Relaxed structures from a DFT study of the aqueous oxidation of the Si-H bond of SiH3-H by H2O2 with HCl; 3 further explicit waters, its parts already together, one-step oxidation

They can include metastable forms and fragments. Learned potentials proposed many of the starting structures.

The reactants' complex (1 Cl, 13 H, 5 O and 1 Si atoms, singlet), relaxed in B3LYP-D4 in a continuum of water:
20
pbc="F F F"
Si 2.215 0.678 -2.319
H 0.751 0.9 -2.402
O 0.353 1.967 0.777
O 1.241 0.89 1.111
Cl -2.604 1.155 1.178
O -1.527 -1.507 2.431
O 0.131 -1.436 0.492
O -1.622 -0.66 -1.187
H 2.489 -0.578 -1.582
H 2.854 1.821 -1.623
H 2.768 0.57 -3.693
H -2.014 -0.692 2.155
H 1.394 1.001 2.068
H -0.561 1.6 0.948
H -0.497 -1.584 1.299
H -2.178 -2.226 2.389
H -0.514 -1.176 -0.276
H 0.625 -0.589 0.712
H -1.252 -0.123 -1.907
H -2.052 -0.013 -0.574

The products' complex (1 Cl, 13 H, 5 O and 1 Si atoms, singlet), relaxed in B3LYP-D4 in a continuum of water:
20
pbc="F F F"
Si 1.423 -2.586 -0.076
H -1.233 -1.285 -0.052
O -1.364 1.4 1.043
O 0.299 -1.61 -0.82
Cl 1.599 1.03 -1.676
O -1.156 2.477 -1.283
O 1.179 1.243 1.436
O -2.022 -1 0.475
H 2.521 -2.932 -1.012
H 1.998 -1.913 1.116
H 0.694 -3.806 0.334
H -1.355 1.891 0.141
H 0.646 -0.742 -1.159
H 1.458 1.169 0.491
H -0.27 2.108 -1.524
H -1.039 3.441 -1.28
H -0.373 1.318 1.295
H 1.461 0.41 1.848
H -2.777 -1.053 -0.132
H -1.686 0.44 0.835

The reactants' complex (1 Cl, 13 H, 5 O and 1 Si atoms, singlet), relaxed in B3LYP-D4 in a continuum of water:
20
pbc="F F F"
Si -2.056 1.743 1.847
H -2.579 0.491 2.444
O -1.307 -1.089 -0.071
O -0.966 -0.672 -1.398
Cl 0.612 -2.762 -2.59
O 0.954 -0.895 1.199
O 0.372 1.363 -1.268
O 2.745 -1.296 -0.799
H -2.596 1.915 0.476
H -0.575 1.694 1.796
H -2.475 2.896 2.685
H -0.362 0.271 -1.331
H -0.392 -1.442 -1.833
H 1.057 0.008 1.539
H -0.423 -1.017 0.435
H 3.469 -1.9 -0.576
H 0.876 1.354 -0.436
H -0.195 2.153 -1.225
H 1.673 -1.01 0.522
H 2.169 -1.806 -1.416
